Task: estimate the r2SCAN+rVV10 result for the reaction N-H* + BuCHCH2 → N-(BuCHCH2·H)* (BuCHCH2 = 1-hexene) on amorphous Si3N4 with 4.3 NH2 and 4.3 NH per nm² (1.16 nm² cell) (remark: this method missed its lab check on barriers; its edge-sharing tetrahedra may be unusually reactive; one patch of a glass that a learned potential made; the slab has a lower form).
Answer: energy barrier with respect to the adsorbed state 2.04 eV and transition-state energy relative to the separated reactants 1.39 eV

Q: What does DFT-r2SCAN give for Li on the Ga site neighboring Li on the Ga site in β-Ga$_{2}$O$_{3}$ (No. 12) (global-minimum configuration found for each charge state) (remark: the supercell may bias an open shell's anisotropy; not checked against measurements)?
A: The linear strain dependence of the formation energy under in-plane biaxial tension on (001), defect charge -1, Fermi level pinned at the valence band edge is -216 meV/% and the formation energy change per unit tensile strain under [100] uniaxial stress, q = -1, E$_{F}$ at the valence band maximum is -152 meV/%.

Task: estimate the G0W0@r2SCAN + r2SCAN relaxation energies result for Au on the Zr site in HfZrO$_{4}$ (No. 65) (remark: spin-orbit coupling matters here, and is left out; less sure for a partly filled d or f shell; the host's gap may be too narrow; not converged with the cell's size; not checked against measurements).
Answer: ε(2−/−) − E$_{v}$ 2.82 eV and ε(3−/2−) − E$_{v}$ 3.19 eV

Task: estimate the RPBE at r2SCAN's lattice result for the H interstitial in C (No. 227) (charge -1, D3d symmetry, local vibrational mode: the highest of 2) (remark: rough, as the stretch pulls hard on its neighbours).
Answer: vibrational frequency in the harmonic approximation 2451 cm⁻¹

Task: estimate the PBE0-D3(BJ)/SMD//B3LYP-D4 with no outer waters and a literature proton hydration energy result for the aqueous-phase deprotonation step [PbF$_{2}$(H$_{2}$O)] → [PbF$_{2}$(OH)]⁻ + H⁺ (remark: the same calculation in ωB97M-V/SMD missed its lab check; the method's mean absolute error on like measurements is 4.1 log units).
Answer: acid dissociation exponent at 25 °C 12.5

Q: What does DFT-HSE06 give for Cu on Zn's site in ZnTe (F-43m) (remark: spin-orbit coupling matters here, and is left out; may be too deep; less sure for a partly filled d or f shell; this method missed its lab check)?
A: The ε(−/0) − E$_{v}$ is 0.27 eV and the E$_{c}$ − ε(−/0) is 2.06 eV.
As measured, ZnTe (F-43m) has a defect level above the valence band of 150 meV (for Cu, acceptor). As measured, ZnTe (zincblende, F-43m) has a defect level above the valence band of 149 meV (for Cu, acceptor, Cu on Zn site).

Q: What does rev-vdW-DF2//r2SCAN+rVV10 give for the reaction [C4H7O]* + Hf(OtBu)4 → OtBu* + [C4H7O]Hf(OtBu)3* (Hf(OtBu)4 = tetrakis(tert-butoxo)hafnium) at a full inhibitor layer of butanal (bound by butanal → C4H7O* + ½ H2; 4.0 per nm²), less one molecule per cell, on clean W(110) (lateral cell area: 1.48 nm²) (remark: not checked against measurements; from a constrained structure, not a true saddle)?
A: The transition-state energy relative to the separated reactants is 2.36 eV and the energy barrier with respect to the adsorbed state is 3.32 eV.

Task: estimate the r2SCAN + Landauer transport result for Mo bicrystal (bcc) with O interstitial at its asymmetric Σ27 (1 $\bar{4}$ 1)/($\bar{1}$1 $\bar{4}$ 5) boundary, 35.4° (87 sites prescreened with a machine-learned potential, this one at rank 74 from the most stable, 0.79 solute atoms per square nanometre) (remark: this method missed its lab check on pure metals' clean boundaries).
Answer: excess specific resistance relative to the clean boundary 0.058 fΩ m², RA 1.00 fΩ m², mean electron reflection probability for incidence from the (1 $\bar{4}$ 1) grain 55.3 %, mean electron reflection probability for incidence from the ($\bar{1}$1 $\bar{4}$ 5) grain 54.7 % and Landauer conductance per unit cross-sectional area 0.5486 ×10¹⁵ S/m²

Task: estimate the RPBE//PBE0-D3(BJ) result for the gas-phase reaction CH3N(CH3)CH2CHNCH3 → HN(CH3)2 + CH2CHNCH2 (remark: the same calculation in ωB97M-V missed its lab check on main-group barriers).
Answer: ΔH‡ at 298 K for one step 279.9 kJ mol⁻¹

Q: What does DFT-PBEsol give for wurtzite GaN with Ca on 8.33% of the cation sites and Ta on 4.17% of the cation sites (stress-free, one quasi-random Ga42Ca4Ta2N48 cell, lowest unconstrained path found for polarization reversal in 48 formula units) (remark: not checked against measurements)?
A: The switching barrier E$_{b}$ is 90.4 meV per formula unit.

Q: What does optB86b-vdW on r2SCAN geometries give for ruthenium impurity atoms dissolved in Nb (No. 229) (remark: the same calculation in r2SCAN missed its lab check on differences between solutes)?
A: The equilibrium E$_{a}$ for diffusion via vacancies, from the ground-state site is 4.27 eV.

Q: What does HSE06 on r2SCAN geometries give for an In atom (neighbours O at 2.13, 2.15, 2.16, 2.17, 2.21 and 2.56 Å; nearest metal Ga at 3.03 Å; 4.56 Å from the defect) at an O vacancy (charge +1; the missing O was bonded to 1 In, 1 Ga and 1 Zn; nearest metals Ga at 1.6 Å, In at 2.3 Å, Zn at 2.6 Å, Ga at 3.4 Å and Zn at 3.5 Å) in a-In–Ga–Zn–O with cation ratio In:Ga:Zn = 2:1:1 (remark: a learned potential made the glass; this form is never the stable one in HSE06)?
A: The N$_{s}$↑ − N$_{s}$↓ in the atom's PAW sphere is 0.002 electrons, the atomic p spin population (PAW sphere) is 0.000 electrons and the d-projected spin population within the atomic PAW sphere is 0.000 electrons.

Q: What does ωB97M-V/SMD//B3LYP-D4 with 12 explicit outer waters give for aqueous [AuCl2(OH)(H2O)] (square planar, singlet)?
A: The sum of IAO charges on the outer-shell water molecules is 0.14 e.

Q: What does HSE06 on r2SCAN geometries give for an O atom (bonded to 2 In and 2 Zn; 3.02 Å from the defect) at interstitial H (charge -1; as a hydroxyl; nearest metals Zn at 2.4 Å, Zn at 2.4 Å, Ga at 3.1 Å, In at 3.4 Å and Ga at 3.4 Å) in amorphous In-Ga-Zn oxide (In:Ga:Zn = 1:1:4) (remark: such values missed their lab check; a learned potential made the glass; metals trap two of the electrons, and in HSE06 such forms are almost never as stable as charge +1)?
A: The ¹⁷O quadrupolar coupling constant C_Q is -3.28 MHz.

Q: What does r2SCAN ΔSCF on r2SCAN+rVV10 geometries give for a Ta atom (bonded to 5 Cl, and to O of the surface) of intact adsorbed TaCl5 on amorphous SiO2 with 4.1 Si-CH3 per nm² (coverage 0.69 per nm²) (remark: not checked against measurements; one small patch, and a learned potential made the glass; less sure for a transition metal in a compound)?
A: The ΔBE(Ta 4f7/2) vs. gas-phase TaCl$_{5}$ (reference Ta bonded to 5 Cl) is -1.40 eV, the Ta 4f7/2 binding-energy shift excluding final-state relaxation, relative to Ta coordinated to 5 Cl in gaseous TaCl$_{5}$ is -0.62 eV and the Ta 4f7/2 BE shift due to final-state effects, referenced to Ta with 5 bonded Cl neighbors in TaCl$_{5}$ vapor is -0.78 eV.

Task: estimate the ωB97M-V//PBE0-D3(BJ) result for the gas-phase reaction [InI3]2 → 2 InI3.
Answer: dissociation enthalpy at 298 K 97.8 kJ mol⁻¹, ΔG$_{rxn}$ at 298 K and 1 bar 45 kJ mol⁻¹, ΔG$_{rxn}$ at 500 K and 1 bar 6 kJ mol⁻¹ and ΔG$_{rxn}$ at 700 K and 1 bar -34 kJ mol⁻¹